{"formula": "[Cu(HO2)3(H2O)]- (solvent: water)", "case": "square planar, doublet, ligand bound by 3 O, protonated at O ×3; ligand, in any protonation state: peroxide", "xc": "B3LYP-D4/C-PCM with no outer waters", "highest normal-mode frequency (harmonic) [cm^-1]": 3792}
{"formula": "[Zr(CH4N2O)(OH)4(H2O)] dissolved in water", "case": "distorted octahedral, singlet, ligand bound by 1 carbonyl O; ligand, in any protonation state: urea", "xc": "B3LYP-D4/C-PCM with no outer waters", "highest normal-mode frequency (harmonic) [cm^-1]": 3848}
{"formula": "[Pb(HO2)(H2O)4]⁺ dissolved in water", "case": "roughly square pyramidal, singlet, ligand bound by 1 O, protonated at O; ligand, in any protonation state: peroxide", "xc": "B3LYP-D4/C-PCM with no outer waters", "highest normal-mode frequency (harmonic) [cm^-1]": 3840}
{"formula": "[Co(NH2OH)(H2O)5]²⁺(aq)", "case": "octahedral, quartet, ligand bound by 1 O on N, protonated at amine N; ligand, in any protonation state: hydroxylamine", "xc": "B3LYP-D4/C-PCM with no outer waters", "highest normal-mode frequency (harmonic) [cm^-1]": 3829}
{"formula": "[Zn(HCO3)(OH)(H2O)3] dissolved in water", "case": "trigonal bipyramidal, singlet, ligand bound by 1 O, protonated at O; ligand, in any protonation state: carbonate", "xc": "B3LYP-D4/C-PCM with no outer waters", "highest normal-mode frequency (harmonic) [cm^-1]": 3831}
{"formula": "Au(C2H8NO)(OH)(H2O)2³⁺ (aq)", "case": "square planar, singlet, ligand bound by 1 amine N, protonated at alcohol O ×2; ligand, in any protonation state: ethanolamine", "xc": "B3LYP-D4/C-PCM with no outer waters", "remark": "a structure keeps a stray imaginary mode", "highest normal-mode frequency (harmonic) [cm^-1]": 3724}
{"formula": "[AlCl2(OH)(H2O)3] dissolved in water", "case": "singlet state, octahedral geometry", "xc": "B3LYP-D4/C-PCM with no outer waters", "highest normal-mode frequency (harmonic) [cm^-1]": 3847}
{"formula": "aqueous [MoOF5]⁻", "case": "octahedral, singlet", "xc": "B3LYP-D4/C-PCM with no outer waters", "highest normal-mode frequency (harmonic) [cm^-1]": 998}
{"formula": "[Cu(CH2N5)(OH)]- (solvent: water)", "case": "linear, singlet, ligand bound by 1 ring N; ligand, in any protonation state: 5-aminotetrazolate", "xc": "B3LYP-D4/C-PCM with no outer waters", "highest normal-mode frequency (harmonic) [cm^-1]": 3800}
{"formula": "[Cu(C6H4O2)(OH)(H2O)]- (solvent: water)", "case": "square planar, doublet, ligand bound by 2 phenolic O; ligand, in any protonation state: catecholate", "xc": "B3LYP-D4/C-PCM with no outer waters", "highest normal-mode frequency (harmonic) [cm^-1]": 3827}
{"formula": "[GaF3(H2O)3] dissolved in water", "case": "singlet state, octahedral geometry", "xc": "B3LYP-D4/C-PCM with no outer waters", "highest normal-mode frequency (harmonic) [cm^-1]": 3820}
{"formula": "[BiF2(H2O)5]⁺ dissolved in water", "case": "distorted pentagonal bipyramidal, singlet", "xc": "B3LYP-D4/C-PCM with no outer waters", "highest normal-mode frequency (harmonic) [cm^-1]": 3835}